unsupported (001) nanosheet comprising 6 cationic layers of orthorhombic Pca21-HfO2, polar axis c, 1×2 cell, with 2 × (OH⁻ added on the positive face and H⁺ added on the negative face), doped with 1 Nb for Hf and 1 N for O per 52 Å² cell, dopants in the middle layers / PBEsol on r²SCAN+rVV10 geometries (remark: not checked against measurements) / solution energy (taking up monoclinic NbON and giving off monoclinic HfO2): 0.551 eV per Nb